Calculated properties

gaseous Nb(NMe2)5⁻, doublet, anion of: pentakis(dimethylamido)niobium | ωB97X-D3(BJ) | smallest niobium–nitrogen internuclear separation (central atom to ligand) 2.046 Å | longest Nb–N distance from the central atom to a ligand 2.123 Å | smallest ∠(N–Nb–N) 89 deg | maximum N–Nb–N valence angle 175 deg